Compound	Space group	System	Method	Result
(001) ordered AgAlSe<sub>1.5</sub>S<sub>0.5</sub> surface	C2, #5	Se-terminated, with Al beneath and, on the other side, Ag-terminated, with Se beneath	r²SCAN	γ<sub>avg</sub> 0.44 J/m2; energy of occupied surface states above the valence band maximum 0.13 eV; half the trace of the mean surface stress tensor (tensile positive) 0.1 N/m
Au<sub>0.746</sub>Rh<sub>0.254</sub>	Fm-3m, #225	random alloy	r²SCAN	alloy formation energy relative to the end members 108.8 meV atom⁻¹; interaction parameter Ω 0.574 eV per shared site; crystallographic density D<sub>x</sub> 17.37 g/cm³; volume expansion relative to Vegard's rule 0.2 %
wurtzite beryllium monoxide	P6<sub>3</sub>mc, #186	Li dopant on a Be site next to a F dopant on an O site	r²SCAN	metastable acceptor ionization energy (0/−) 8.27 eV; metastable transition level ε(−/2−) measured from the VBM 7.36 eV
(10-1) C<sub>8</sub>H<sub>11</sub>NO<sub>7</sub> surface	P-1, #2	H-terminated, with H<sub>2</sub>O beneath, from the bulk band edges	HSE06	conduction band minimum below the vacuum level 3.1 eV